Calculated properties

trigonal CuTlIO6 [P312, no. 149]; DFT-HSE06; computed band gap 0.26 eV
CaLaTe2 [P63/mmc]; r²SCAN+rVV10; real part of the relative permittivity at 633 nm 5.3; imaginary part of the dielectric function at 633 nm 1.9
Ca2AlSi [Amm2]; DFT-r2SCAN (remark: metallic, and in good metals electrons carry most of the heat); κel at 300 K from the Wiedemann–Franz relation 21 W m⁻¹ K⁻¹; Pugh's ductility index (B/G) 1.30; longitudinal sound velocity 6.64 km s⁻¹; transverse sound velocity 4.09 km s⁻¹; average sound velocity 4.51 km s⁻¹; characteristic Debye temperature Θ 453 K; κph,min 0.94 W m⁻¹ K⁻¹
RbNaCeO3 [P21/m]; r²SCAN shifted to the HSE06 gap; RI (long-wavelength limit) 1.81; high-frequency dielectric constant 3.27; real part of the complex refractive index at 589 nm 1.85; long-wavelength Δn 0.136; birefringence at 589 nm 0.155; Vd 25